First-principles data

Formula; Symmetry; System; Method; Remark; Result
orthorhombic hafnia; Pca21; pair made of interstitial hydrogen and a tantalum substitutional on hafnium, charge -3, spin 1/2, about C1 symmetry, nucleus: H with 1 Ta at 1.79 Å and 2 Hf at 2.04 to 2.22 Å, part of the defect, 1.79 Å from the atom with the most spin; DD-PBE0 on HSE06 geometries; the electron may be partly the host's own; "isotropic ¹H HFCC a_iso -26.8 MHz; axial component b of the ¹H hyperfine tensor (with A∥ = a + 2b) -7.17 MHz; N↑ − N↓ in the atom's Voronoi cell 0.066 electrons"
monoclinic zirconium dioxide; -; pair made of interstitial hydrogen and a tantalum substitutional on zirconium, charge +1, spin 1/2, about C1 symmetry, nucleus: H with 1 O at 0.98 Å and 1 Ta at 2.36 Å, part of the defect, 2.36 Å from the atom with the most spin; DFT-HSE06; this charge is never the stable one; "isotropic ¹H HFCC a_iso 19.4 MHz; axial component b of the ¹H hyperfine tensor (with A∥ = a + 2b) 4.66 MHz; N↑ − N↓ in the atom's Voronoi cell 0.020 electrons; atomic s spin population ρs (PAW sphere) 0.005 electrons"
tetragonal SrTiO3; I4/mcm; Al on Ti's site next to interstitial H, charge +1, spin 1/2, about C1 symmetry, nucleus: H with 1 O at 0.97 Å and 2 Sr at 2.44 to 2.46 Å, part of the defect, 2.55 Å from the atom with the most spin; DFT-HSE06; some of the distortion may be the host's own; "isotropic ¹H HFCC a_iso 0.82 MHz; axial component b of the ¹H hyperfine tensor (with A∥ = a + 2b) 4.58 MHz; N↑ − N↓ in the atom's Voronoi cell -0.005 electrons"
zircon-type ZrSiO4; -; pair made of interstitial hydrogen and a phosphorus substitutional on silicon, charge -1, spin 1/2, about C1 symmetry, nucleus: H with 1 P at 1.38 Å, part of the defect, 5.06 Å from the atom with the most spin; r2SCAN on HSE06 geometries; this charge is never the stable one; "isotropic ¹H HFCC a_iso 0.40 MHz; axial component b of the ¹H hyperfine tensor (with A∥ = a + 2b) 0.72 MHz; N↑ − N↓ in the atom's Voronoi cell 0.003 electrons"
monoclinic gallium(III) oxide; -; pair made of interstitial hydrogen and a titanium substitutional on gallium, charge +1, spin 1/2, on the Ga site with 6 O at a mean 2.00 Å, about C1 symmetry, nucleus: H with 1 O at 0.98 Å, part of the defect, 2.86 Å from the atom with the most spin; DFT-HSE06; -; "isotropic ¹H HFCC a_iso 0.59 MHz; axial component b of the ¹H hyperfine tensor (with A∥ = a + 2b) 3.25 MHz; N↑ − N↓ in the atom's Voronoi cell 0.001 electrons"
c-boron nitride; -; pair made of interstitial hydrogen and a beryllium substitutional on boron, charge -1, spin 1/2, about C3v symmetry, nucleus: H with 1 Be at 1.49 Å and 3 B at 1.62 Å, part of the defect and with the most spin; DFT-HSE06; this charge is never the stable one; "isotropic ¹H HFCC a_iso 1280 MHz; axial component b of the ¹H hyperfine tensor (with A∥ = a + 2b) 1.47 MHz; N↑ − N↓ in the atom's Voronoi cell 0.478 electrons; atomic s spin population ρs (PAW sphere) 0.319 electrons; site-projected net spin of p character (PAW sphere) 0.003 electrons"
magnesia; -; pair made of interstitial hydrogen and a gallium substitutional on magnesium, charge -1, spin 1/2, about C3v symmetry, nucleus: H with 1 Ga at 1.61 Å and 3 Mg at 1.84 Å, part of the defect, 1.61 Å from the atom with the most spin; DFT-HSE06; this charge is never the stable one; "isotropic ¹H HFCC a_iso 196 MHz; axial component b of the ¹H hyperfine tensor (with A∥ = a + 2b) 1.45 MHz; N↑ − N↓ in the atom's Voronoi cell 0.097 electrons; atomic s spin population ρs (PAW sphere) 0.049 electrons; site-projected net spin of p character (PAW sphere) 0.001 electrons"
cubic yttria; -; pair made of interstitial hydrogen and a nitrogen substitutional on oxygen, charge -1, spin 1/2, about C1 symmetry, nucleus: H with 1 N at 1.03 Å and 3 Y at 2.37 to 2.53 Å, part of the defect, 2.53 Å from the atom with the most spin; PBEsol on HSE06 geometries; this charge is never the stable one; "isotropic ¹H HFCC a_iso -0.34 MHz; axial component b of the ¹H hyperfine tensor (with A∥ = a + 2b) 0.84 MHz; N↑ − N↓ in the atom's Voronoi cell 0.003 electrons"
sapphire (aluminum oxide); -; pair made of interstitial hydrogen and a zinc substitutional on aluminum, charge +1, spin 1/2, about C1 symmetry, nucleus: H with 1 O at 0.99 Å, part of the defect, 2.52 Å from the atom with the most spin; DFT-HSE06; -; "isotropic ¹H HFCC a_iso 0.44 MHz; axial component b of the ¹H hyperfine tensor (with A∥ = a + 2b) 3.31 MHz; N↑ − N↓ in the atom's Voronoi cell -0.001 electrons"